## alpha-quartz SiO2 (space group P3221), Ga on Si's site next to Ge on Si's site, charge 0, spin 1/2, about C1 symmetry, nucleus: Ge with 4 O at 1.71 to 1.81 Å, part of the defect, 1.81 Å from the atom with the most spin
r²SCAN on HSE06 geometries results
remark: HSE06, which gave the structure, may spread the hole too far
germanium-73 quadrupole coupling constant (QCC): -30.2 MHz
net spin within the atom's Voronoi cell: -0.011 electrons

## α-Al2O3 (space group R-3c), Ga on Al's site next to Zr on Al's site, charge 0, spin 1/2, about C1 symmetry, nucleus: O with 2 Al at 1.82 to 1.86 Å, 1 Ga at 2.07 Å and 1 Zr at 2.19 Å, 2.19 Å from the atom with the most spin
DFT-HSE06 results
remark: this charge is never the stable one
local p-channel spin population (PAW-sphere projection): 0.010 electrons

## η2-CuAl(001) (Al/Cu-terminated, axes b < c < a) with an adlayer of N atoms, 1.23 nm² of surface per periodic cell
optB88-vdW//rev-vdW-DF2 results
remark: not checked against measurements
adlayer formation energy per adsorbate at 0.8/nm², with gas-phase N2 as the reference state: -0.54 eV

## amorphous In-Zn-O with In:Zn = 5:1, O atom (bonded to 3 In and 1 Zn; 3.13 Å from the defect) at an O vacancy holding two H (charge +2; as one H on metal and a hydroxyl; the missing O was bonded to 3 In; nearest metals In at 1.9 Å, In at 2.2 Å, In at 2.7 Å, In at 3.1 Å and In at 3.3 Å)
LAK on r²SCAN geometries results
remark: such values missed their lab check; a learned potential made the glass
nuclear quadrupole coupling constant C_Q of ¹⁷O: -2.65 MHz

## reaction Hf(NH3)CpCl2* → HfCpCl2* + NH3* on Hf/N-terminated HfN(100)
r²SCAN+rVV10//rev-vdW-DF2 results
remark: this method puts whole depositions too far uphill
reaction energy E_rxn, non-interacting separate adsorbates: -0.69 eV

## diamond cubic Si (space group No. 227), pair made of substitutional tellurium and substitutional zinc, charge +1, spin 1/2, about Cs symmetry, nucleus: Zn with 3 Si at 2.32 to 2.39 Å and 1 Te at 2.69 Å, part of the defect, 2.39 Å from the atom with the most spin
r²SCAN on HSE06 geometries results
remark: probably depends on the cell's size; the sign means little, as η is near 1
⁶⁷Zn quadrupolar coupling constant CQ: -34.4 MHz

## HfSiO4 (space group I41/amd), N on O's site, with the pure elements as reservoirs
DFT-HSE06 results
remark: not checked against measurements
energy of defect formation with the Fermi level at the gap centre: 4.36 eV
stable charge state q at midgap EF: -1 e
E_form at the VBM (q = +4): -0.69 eV
E_form at the VBM (q = 0): 5.39 eV
E_form at the VBM (q = -1): 7.98 eV

## the reaction MoCp(CO)2(NO)* → Mo(cyclo[CCHCHCHCH])(CO)2(NO)* + H* on Mo(111)
harmonic transition-state theory on r²SCAN+rVV10//rev-vdW-DF2 results
remark: the same calculation in rev-vdW-DF2 missed its lab check on barriers; an adsorbate's ring lies on the surface, and has nearly left its metal; the barrier may be too low, as DFT didn't follow the whole path; it probably has a faster way to split
base-10 logarithm of the forward reaction rate constant in s⁻¹ at 200 °C: 3.6
base-10 logarithm of the forward reaction rate constant in s⁻¹ at 300 °C: 5.4
base-10 logarithm of the forward reaction rate constant in s⁻¹ at 400 °C: 6.7

## Mo-site Cl substitution at the coincidence interface joining tetragonal MoSi2(110) to Ru(0001), 1 solute per 1.24 nm², 7:19 surface unit cell match, twist angle 4.2°, Ru strain 1.6% and 1.3%
RPBE results
remark: the same calculation in r2SCAN missed its lab check; an idealized interface, with no sites tried inside the Ru; the conductor would break within itself first
change in ideal work of separation per segregant atom, Rice-Wang thermodynamic model, segregant on the Ru fracture surface (negative if embrittling): -4.17 eV

## Ru (space group No. 194), ordered alloy formed by replacing 1 out of every 16 Ru atoms with W, neutral Ru15W supercell, space group P-6m2, uniaxial tension along [0001], all other stress components relaxed
DFT-r2SCAN results
strain energy at 11.9% tensile strain: 272.4 meV/atom
strain energy at 12.5% tensile strain: 295.5 meV/atom
strain energy at 12.8% tensile strain: 306.6 meV/atom
strain energy at 13.1% tensile strain: 317.8 meV/atom
strain energy at 13.4% tensile strain: 328.6 meV/atom
strain energy at 13.8% tensile strain: 339.3 meV/atom

## bare (110) face of In0.5Ga0.5As, I atom (bonded to In of the surface) of reacted SiH2I2 (split into H2ISi (on As) and I (on In)), areal coverage of 0.69 per square nanometer
r²SCAN ΔSCF on r²SCAN+rVV10 geometries results
remark: not checked against measurements; the alloy is an ordered stand-in; other products may be lower
chemical shift ΔEb of the iodine 3d5/2 binding energy relative to iodine bonded to silicon in SiH2I2 vapour: -2.89 eV
initial-state contribution to the I 3d5/2 core-level shift relative to I bonded to Si in gas-phase SiH2I2: -0.90 eV
electronic relaxation part of the iodine 3d5/2 XPS shift, referenced to I attached to Si in SiH2I2 vapour: -1.99 eV

## diamond-cubic Ge, substitutional mercury, at the measured lattice, charge -1, spin 1/2, about Cs symmetry, nucleus: Ge with 3 Ge at 2.42 to 2.44 Å and 1 Hg at 2.59 Å, with the most spin
r²SCAN on HSE06 geometries results
remark: probably depends on the cell's size; sensitive to the k-mesh; the isotropic part lacks core polarization
⁷³Ge Fermi contact hyperfine interaction: -33.6 MHz
uniaxial part (A∥ − A_iso)/2 of the Ge-73 hyperfine tensor: -10.8 MHz